First-principles data

MVS gives Ga2SbTe3Se (Cm) a calculated VBM–CBM gap of 0.00 eV.
HSE12s gives Ti4AlN2S (P-6m2) a density of electronic states g(E) within roughly 0.2 eV on either side of the Fermi level of 0.399 states/eV per atom, a G<sub>VRH</sub> of 128.4 GPa, a Hill-averaged Young's modulus of 313.6 GPa, an elastic stiffness coefficient c<sub>11</sub> of 330.3 GPa, an elastic stiffness coefficient c<sub>12</sub> of 105.4 GPa and an elastic stiffness coefficient c<sub>13</sub> of 113.2 GPa.
PBEsol predicts that Ra2LaMoO6 (Fm-3m) (-1.5% biaxial strain in the (001) plane) has a calculated VBM–CBM gap of 0.00 eV.
HSE06 predicts that SrMgLa<sub>2</sub> (No. 25) has a calculated VBM–CBM gap of 0.00 eV.
r2SCAN+rVV10+SOC predicts that Mg<sub>3</sub>Hg<sub>5</sub>S<sub>6</sub>Se<sub>2</sub> (No. 156) has a heat of formation of -0.76 eV per atom.
HSE06 predicts that RbKO<sub>2</sub> (No. 15) (ε_[001] = +0.75%, uniaxial) has a length of lattice vector a of 6.921 Å, a lattice parameter b of 7.173 Å, a unit-cell parameter c of 6.739 Å, a volumetric mass density of 3.115 g/cm^3, an average nearest-neighbor distance of 2.108 Å and a minimum first-shell distance around K of 2.690 Å.
PET-OMAD-S (machine-learned potential) predicts that Zr<sub>2</sub>N (No. 136) (remark: without LO-TO splitting) has a maximum zone-center phonon frequency (no LO-TO splitting) of 527 cm-1.
r2SCAN gives Be<sub>4</sub>Te<sub>3</sub>O (No. 215) an average volume per atom of 17.7 Å³ per atom.